{"formula": "Ti4CN3", "sg": "Pm-3m", "case": "Pd as a dilute alloying solute", "xc": "r²SCAN", "heat of solution of palladium on the carbon sublattice [eV]": 3.44, "solution energy of Pd on the C site at saturation [eV]": 4.01, "relaxation volume of Pd on the C site [Å³]": 13.5}